DFT results

Within LDA, an isolated sheet of ordered GaSe₀.₅S₀.₅ (remark: doubtful) is found to have a CBM depth below vacuum of 3.92 eV.
Within HSE06@PBE, a sheet of ZrSe2 (+1.5% uniaxial strain in its plane, at right angles to a shortest lattice vector) is found to have a CBM depth below vacuum of 4.69 eV.
Within WC, an isolated sheet of germanium selenide is found to have a CBM depth below vacuum of 3.49 eV.
An isolated sheet of lead(II) oxide was studied in HSE06, where its CBM depth below vacuum equals 1.75 eV.
Within RPBE, a sheet of WMoTe4 is found to have a CBM depth below vacuum of 3.70 eV.
Within r2SCAN, a sheet of GeBi2Se2Te2 (remark: doubtful) is found to have a CBM depth below vacuum of 4.44 eV.
An isolated sheet of GeBi₂Te₄ was studied in LDA, where its CBM depth below vacuum equals 4.38 eV.
A sheet of BiSbSe2Te was studied in PBE0@PBE, where its CBM depth below vacuum equals 4.34 eV.
An isolated sheet of tin disulfide was studied in r2SCAN, where its CBM depth below vacuum equals 5.24 eV.
Within PBEsol, an isolated sheet of BiSbTe₃ (ε_biax = +0.8% in plane) is found to have a CBM depth below vacuum of 4.52 eV.
Within PBE, a sheet of NbWReS6 is found to have a CBM depth below vacuum of 4.43 eV.
An isolated sheet of antimony(III) telluride (ε_biax = -2% in plane) was studied in PBE+D4, where its CBM depth below vacuum equals 3.79 eV.
An isolated sheet of tungsten diselenide (in the WS₂ lattice) was studied in HSE06, where its CBM depth below vacuum equals 3.34 eV.
Within HSEsol, an isolated sheet of ordered WS₁.₅Se₀.₅ (remark: doubtful) is found to have a CBM depth below vacuum of 3.39 eV.
An isolated sheet of PtTiS₂Se₂ was studied in PBE, where its CBM depth below vacuum equals 5.07 eV.
An isolated sheet of HfSSe (ε_biax = +1.6% in plane) was studied in PBE, where its CBM depth below vacuum equals 4.92 eV.